First-principles data

| crystal | symmetry | case | functional | remark | result |
|---|---|---|---|---|---|
| Lu2CuO4 | I4/mmm | - | MACE-MPA-0 (machine-learned potential) | - | lowest q = 0 optical phonon frequency ν_opt (minus sign if imaginary) 41.78 cm-1 |
| OsCaF6 | R-3m | - | DFT-PBEsol | - | lowest q = 0 optical phonon frequency ν_opt (minus sign if imaginary) -57.20 cm-1 |
| C4H4N6S2 | C2/c | at 2 GPa | MACE-MPA-0+D3(BJ) (machine-learned potential) | doubtful: it relaxed to a cell whose proportions differ from the given one's by over 8% | lowest q = 0 optical phonon frequency ν_opt (minus sign if imaginary) 28.19 cm-1 |
| SnPb7S6Se2 | P2/m | - | MACE-MPA-0 (machine-learned potential) | - | lowest q = 0 optical phonon frequency ν_opt (minus sign if imaginary) -53.38 cm-1 |
| Zn2CoSc3 | P4/mmm | - | PET-OMat-S (machine-learned potential) | - | lowest q = 0 optical phonon frequency ν_opt (minus sign if imaginary) 93.02 cm-1 |
| BaLi2GeO4 | I-42m | - | DFT-PBEsol | - | lowest q = 0 optical phonon frequency ν_opt (minus sign if imaginary) 134.2 cm-1; mean clamped-ion dielectric constant 3.452; n_avg (long-wavelength limit, mean over directions) 1.858; birefringence (n_e − n_o) 0.023 |
| Zn2AuLiGe | I4mm | - | DFT-r2SCAN | - | lowest q = 0 optical phonon frequency ν_opt (minus sign if imaginary) 76.48 cm-1 |
| ScInS2 | P-3m1 | - | PET-MAD-S 1.6 (machine-learned potential) | - | lowest q = 0 optical phonon frequency ν_opt (minus sign if imaginary) -28.75 cm-1 |